monoclinic Sr2PtSbO6 (C2/m, #12) was studied in r²SCAN, where its highest phonon frequency ω$_{max}$ equals 766 cm⁻¹, its average phonon frequency ⟨ω⟩ equals 324 cm⁻¹, its θ$_D$ (from mean phonon frequency) equals 621 K, its widest gap in the phonon density of states equals 58 cm⁻¹, its zero-point energy equals 60.2 meV per atom and its gravimetric heat capacity at constant volume (298 K) equals 0.337 kJ/(kg K).
cubic Rb$_2$MnF$_6$ was studied in r²SCAN+U, where its highest phonon frequency ω$_{max}$ equals 673 cm⁻¹, its highest LO phonon frequency at Γ equals 670 cm⁻¹, its average phonon frequency ⟨ω⟩ equals 261 cm⁻¹, its θ$_D$ (from mean phonon frequency) equals 500 K, its widest gap in the phonon density of states equals 165 cm⁻¹ and its zero-point energy equals 48.5 meV per atom.
Within r²SCAN, LiTiO(AsO4) (Pnma) is found to have a highest phonon frequency ω$_{max}$ of 997 cm⁻¹, a highest LO phonon frequency at Γ of 997 cm⁻¹, an average phonon frequency ⟨ω⟩ of 410 cm⁻¹, a θ$_D$ (from mean phonon frequency) of 786 K, a widest gap in the phonon density of states of 166 cm⁻¹ and a zero-point energy of 76.2 meV per atom.
Ag3SnCl8 (C222) was studied in r²SCAN+rVV10 (remark: may be too low, without LO-TO splitting), where its highest phonon frequency ω$_{max}$ equals 315 cm⁻¹.
CdAl$_4$As$_4$S (R3m) was studied in r²SCAN, where its highest phonon frequency ω$_{max}$ equals 474 cm⁻¹, its highest LO phonon frequency at Γ equals 474 cm⁻¹, its average phonon frequency ⟨ω⟩ equals 227 cm⁻¹, its θ$_D$ (from mean phonon frequency) equals 436 K, its widest gap in the phonon density of states equals 47 cm⁻¹ and its zero-point energy equals 42.3 meV per atom.
monoclinic Rb2WBr6 (C2/m, #12) was studied in r²SCAN+U+rVV10, where its highest phonon frequency ω$_{max}$ equals 235 cm⁻¹, its highest LO phonon frequency at Γ equals 232 cm⁻¹, its average phonon frequency ⟨ω⟩ equals 96 cm⁻¹, its θ$_D$ (from mean phonon frequency) equals 185 K, its widest gap in the phonon density of states equals 19 cm⁻¹ and its zero-point energy equals 17.9 meV per atom.
Within r²SCAN, Sc4Ir7Si6 (Im-3m) is found to have a highest phonon frequency ω$_{max}$ of 405 cm⁻¹, an average phonon frequency ⟨ω⟩ of 219 cm⁻¹, a θ$_D$ (from mean phonon frequency) of 421 K, a widest gap in the phonon density of states of 61 cm⁻¹, a zero-point energy of 40.8 meV per atom and a gravimetric heat capacity at constant volume (298 K) of 0.224 kJ/(kg K).
monoclinic K$_2$TeBr$_6$ (P2$_1$/c) was studied in r²SCAN+rVV10, where its highest phonon frequency ω$_{max}$ equals 223 cm⁻¹, its highest LO phonon frequency at Γ equals 223 cm⁻¹, its average phonon frequency ⟨ω⟩ equals 95 cm⁻¹, its θ$_D$ (from mean phonon frequency) equals 183 K, its widest gap in the phonon density of states equals 20 cm⁻¹ and its zero-point energy equals 17.8 meV per atom.
Within r²SCAN+rVV10, BaAu2SnSe3S (P1) is found to have a highest phonon frequency ω$_{max}$ of 333 cm⁻¹, a highest LO phonon frequency at Γ of 333 cm⁻¹, an average phonon frequency ⟨ω⟩ of 128 cm⁻¹, a θ$_D$ (from mean phonon frequency) of 245 K, a widest gap in the phonon density of states of 63 cm⁻¹ and a zero-point energy of 23.7 meV per atom.
Within r²SCAN, CaRhF$_6$ (R$\bar{3}$) is found to have a highest phonon frequency ω$_{max}$ of 663 cm⁻¹, a highest LO phonon frequency at Γ of 663 cm⁻¹, an average phonon frequency ⟨ω⟩ of 275 cm⁻¹, a θ$_D$ (from mean phonon frequency) of 528 K, a widest gap in the phonon density of states of 92 cm⁻¹ and a zero-point energy of 51.2 meV per atom.
LiBF$_4$ (P3$_1$21) was studied in r²SCAN, where its highest phonon frequency ω$_{max}$ equals 1162 cm⁻¹, its highest LO phonon frequency at Γ equals 1162 cm⁻¹, its average phonon frequency ⟨ω⟩ equals 452 cm⁻¹, its θ$_D$ (from mean phonon frequency) equals 867 K, its widest gap in the phonon density of states equals 233 cm⁻¹ and its zero-point energy equals 84.1 meV per atom.
melilite-type Ba$_2$CoGe$_2$O$_7$ was studied in r²SCAN+U, where its highest phonon frequency ω$_{max}$ equals 846 cm⁻¹, its highest LO phonon frequency at Γ equals 846 cm⁻¹, its average phonon frequency ⟨ω⟩ equals 331 cm⁻¹, its θ$_D$ (from mean phonon frequency) equals 635 K, its widest gap in the phonon density of states equals 156 cm⁻¹ and its zero-point energy equals 61.6 meV per atom.
Within r²SCAN, Cu$_2$FeSnSe$_4$ (I$\bar{4}$2m) (remark: may be too low, without LO-TO splitting) is found to have a highest phonon frequency ω$_{max}$ of 252 cm⁻¹.
Within r²SCAN, LaCrS3 (Pnma) is found to have a highest phonon frequency ω$_{max}$ of 376 cm⁻¹, a highest LO phonon frequency at Γ of 374 cm⁻¹, an average phonon frequency ⟨ω⟩ of 213 cm⁻¹, a θ$_D$ (from mean phonon frequency) of 409 K, a widest gap in the phonon density of states of 0 cm⁻¹ and a zero-point energy of 39.7 meV per atom.
NaLiS (P4/nmm) was studied in r²SCAN, where its highest phonon frequency ω$_{max}$ equals 483 cm⁻¹, its highest LO phonon frequency at Γ equals 482 cm⁻¹, its average phonon frequency ⟨ω⟩ equals 240 cm⁻¹, its θ$_D$ (from mean phonon frequency) equals 461 K, its widest gap in the phonon density of states equals 9 cm⁻¹ and its zero-point energy equals 44.6 meV per atom.
Within r²SCAN, Ca$_2$Ag$_3$TaO$_6$ (C2/m) is found to have a highest phonon frequency ω$_{max}$ of 761 cm⁻¹, an average phonon frequency ⟨ω⟩ of 295 cm⁻¹, a θ$_D$ (from mean phonon frequency) of 565 K, a widest gap in the phonon density of states of 50 cm⁻¹, a zero-point energy of 54.8 meV per atom and a gravimetric heat capacity at constant volume (298 K) of 0.359 kJ/(kg K).
ilmenite-type MnSnO$_3$ was studied in r²SCAN+U, where its highest phonon frequency ω$_{max}$ equals 635 cm⁻¹, its highest LO phonon frequency at Γ equals 624 cm⁻¹, its average phonon frequency ⟨ω⟩ equals 339 cm⁻¹, its θ$_D$ (from mean phonon frequency) equals 651 K, its widest gap in the phonon density of states equals 36 cm⁻¹ and its zero-point energy equals 63.1 meV per atom.
β-Li$_2$SnO$_3$ was studied in r²SCAN, where its highest phonon frequency ω$_{max}$ equals 682 cm⁻¹, its highest LO phonon frequency at Γ equals 682 cm⁻¹, its average phonon frequency ⟨ω⟩ equals 349 cm⁻¹, its θ$_D$ (from mean phonon frequency) equals 669 K, its widest gap in the phonon density of states equals 0 cm⁻¹ and its zero-point energy equals 64.9 meV per atom.
Within r²SCAN+U, Ba2La2CoTe2O12 (R-3) is found to have a highest phonon frequency ω$_{max}$ of 722 cm⁻¹, a highest LO phonon frequency at Γ of 722 cm⁻¹, an average phonon frequency ⟨ω⟩ of 322 cm⁻¹, a θ$_D$ (from mean phonon frequency) of 617 K, a widest gap in the phonon density of states of 31 cm⁻¹ and a zero-point energy of 59.8 meV per atom.
Ag2MgSiSe3S (Cm) was studied in r²SCAN, where its highest phonon frequency ω$_{max}$ equals 496 cm⁻¹, its highest LO phonon frequency at Γ equals 496 cm⁻¹, its average phonon frequency ⟨ω⟩ equals 178 cm⁻¹, its θ$_D$ (from mean phonon frequency) equals 342 K, its widest gap in the phonon density of states equals 71 cm⁻¹ and its zero-point energy equals 33.1 meV per atom.
Sr$_2$CaTe$_3$ (Immm) was studied in r²SCAN+rVV10, where its highest phonon frequency ω$_{max}$ equals 199 cm⁻¹, its highest LO phonon frequency at Γ equals 199 cm⁻¹, its average phonon frequency ⟨ω⟩ equals 106 cm⁻¹, its θ$_D$ (from mean phonon frequency) equals 204 K, its widest gap in the phonon density of states equals 0 cm⁻¹ and its zero-point energy equals 19.8 meV per atom.
Within r²SCAN, melilite-type Pr$_2$Be$_2$GeO$_7$ is found to have a highest phonon frequency ω$_{max}$ of 1010 cm⁻¹, a highest LO phonon frequency at Γ of 1005 cm⁻¹, an average phonon frequency ⟨ω⟩ of 429 cm⁻¹, a θ$_D$ (from mean phonon frequency) of 824 K, a widest gap in the phonon density of states of 67 cm⁻¹ and a zero-point energy of 79.8 meV per atom.
Within r²SCAN, Sc5NCl8 (C2/m) (remark: has imaginary modes; may be too low, without LO-TO splitting) is found to have a highest phonon frequency ω$_{max}$ of 511 cm⁻¹.
Within r²SCAN, CaBi2O5 (Cmcm) (remark: has imaginary modes; may be too low, without LO-TO splitting) is found to have a highest phonon frequency ω$_{max}$ of 573 cm⁻¹.